Simulation summary

Calculations on GaBAsSb (space group Pmm2) with PET-OMat-S (machine-learned potential) yield a B0 of 73 GPa.
With SevenNet-l3i5 (machine-learned potential), we obtain for Mn₂Fe₂PdNi₁₁ (space group Amm2) a B0 of 166 GPa.
With PET-OMAD-S (machine-learned potential), we obtain for B2 YAu (using the YZn cell parameters) a B0 of 98 GPa.
Calculations on GaInNSb (space group P4/mmm) with LDA yield a B0 of 93 GPa.
Calculations on ordered Si₀.₅Ge₀.₅ (space group P-6m2) with MACE-MPA-0 (machine-learned potential) yield a B0 of 82 GPa.
Calculations on ZrTaCN (space group P4/mmm) with PET-MAD-S 1.6 (machine-learned potential) yield a B0 of 229 GPa.
Calculations on cubic PbHfO3 (space group Pm-3m) (started as Pmmm) with SevenNet-l3i5 (machine-learned potential) yield a B0 of 166 GPa. Experiment gives PbHfO3 (orthorhombic perovskite, Pbam) a bulk modulus of 142 GPa.
Calculations on HgMgSeTe (space group R3m) with PET-MAD-S 1.6+D3(BJ) (machine-learned potential) yield a B0 of 43 GPa.